First-principles data

compound; case; functional; remark; result
hydroxylated hexagonal La2O3(0001), with 10.0 OH per nm²; "HfCl4 adsorbed on a full inhibitor layer of aniline (bound by aniline + OH* → C6H6N* + H2O; 3.3 per nm²), less one molecule per cell,, 1.20 nm² cell"; r2SCAN+rVV10; "the slab has a lower form; the surface has many forms, and lower ones may exist"; "shortest distance from the molecule's Cl to the surface's H 2.30 Å; shortest Hf–C distance between the molecule and an inhibitor (Hf in the molecule, C in the inhibitor) 2.58 Å; shortest Hf–N distance between the molecule and an inhibitor (Hf in the molecule, N in the inhibitor) 2.18 Å; height of the precursor's Hf relative to the undisturbed layer's topmost non-H atom -0.8 Å; Bader charge of the adsorbate -0.22 e"
amorphous Al2O3 with 7.2 OH per nm²; "MoCl5 adsorbed on a full inhibitor layer of (dimethylamino)dimethyl(3,3,3-trifluoropropyl)silane (bound by SiMe2(C2H4CF3)(NMe2) + H* → SiC5H10F3* + C2H7N; 1.8 per nm²), 1.11 nm² cell"; r2SCAN+rVV10; "one patch of a glass that a learned potential made; the slab has a lower form"; "shortest distance from the molecule's Cl to the surface's H 2.25 Å; shortest distance from the molecule's Mo to the surface's O 2.16 Å; height of the precursor's Mo relative to the undisturbed layer's topmost non-H atom -1.7 Å; Bader charge of the adsorbate -0.16 e"
Si0.5Ge0.5(100) with OH on the Si end and H on the Ge end of each dimer, placed on alternate sides of the row; "MoCl5 adsorbed on a full inhibitor layer of (dimethylamino)trimethylsilane (bound by SiMe3(NMe2) + H* → SiC3H9* + C2H7N; 3.3 per nm²), less one molecule per cell,, 1.22 nm² supercell"; r2SCAN+rVV10; "an electron may have moved between the precursor and the surface; one random arrangement of the alloy"; "shortest distance from the molecule's Cl to the surface's H 2.13 Å; height of the precursor's Mo relative to the undisturbed layer's topmost non-H atom 0.5 Å"